Calculated properties

Crystal  Case  Theory  Remark  0 K thermochemical limit for the reaction [eV]
gas-phase dissociative electron attachment e⁻ + MoO2(Me-amd) → MoO(Me-amd) + O⁻  Me-amd: N,N'-dimethylacetamidinato  r2SCAN-D4//ωB97X-D3(BJ)  not checked against measurements  5.57
gas-phase DEA reaction SiBr2 + e⁻ → SiBr⁻ + Br  -  CCSD(T)//ωB97X-D3(BJ)  not checked against measurements  2.27
electron-impact dissociative attachment of S(O)H2 gas forming S(O)H and H⁻  -  B2GP-PLYP-D3(BJ)//ωB97X-D3(BJ)  not checked against measurements  1.81
electron-impact dissociative attachment of MoO2Cl gas forming MoOCl and O⁻  -  r2SCAN-D4//ωB97X-D3(BJ)  not checked against measurements  4.98
polar dissociation of an isolated POF3 molecule to PF3⁺ and O⁻ by electron impact  -  r2SCAN-D4//ωB97X-D3(BJ)  not checked against measurements  15.21
the gas-phase dissociative electron attachment e⁻ + Sn(OH)(dmap) → Sn(dmap)⁻ (rearranged) + OH  dmap: 1-dimethylamino-2-propoxo  ωB97M-V//ωB97X-D3(BJ)  not checked against measurements  3.89
gas-phase ion-pair formation e⁻ + (CH2SiH2)3 → C3H11Si3⁺ (SMILES [CH]1[SiH2]C[SiH2]C[SiH2]1) (rearranged) + H⁻ + e⁻  parent molecule: 1,3,5-trisilacyclohexane  PBE0-D3(BJ)//ωB97X-D3(BJ)  not checked against measurements  9.26
the gas-phase dissociative ionization e⁻ + RhCl2Br → RhCl2 + Br⁺ + 2 e⁻  -  PBE0-D3(BJ)//ωB97X-D3(BJ)  not checked against measurements; a ground state's spin is unsure  13.33